DFT results

tetragonal lithium orthothiophosphate (100) surface in #121, 8.3 Å thin film | PBEsol | ionization energy 5.8 eV
trigonal Al₂NP (112̄0) surface in #156, 3.5 Å thin film | rSCAN | ionization energy 6.0 eV
ZrO2 in Pca21, (100) surface, 10.5 Å film | PBEsol | ionization energy 7.3 eV
AlBAs2 in R3m, (11-20) surface, 5.5 Å film | PBE0@PBE | ionization energy 5.0 eV
lithium tetrafluoroaluminate, (110)-oriented film, approximately 9 Å thick, with Br on the outermost F sites | PBEsol | ionization energy 7.3 eV
cubic cesium iodide (110) surface in #225, 8.3 Å thin film | HSE06@PBE | ionization energy 5.7 eV; vs experiment: CsI (Pm-3m): ionisation energy 6.4 eV (photoemission threshold)
MoWS₄, In atom occupying a Mo lattice site (In(Mo)) in a sheet, biaxial strain ε∥ = +1%, In doping level 16.7% | HSE06@PBE (remark: doubtful) | ionization energy 5.7 eV
GaAl₃Te₂Se₂, isolated sheet | PBE0@PBE (remark: doubtful) | ionization energy 5.9 eV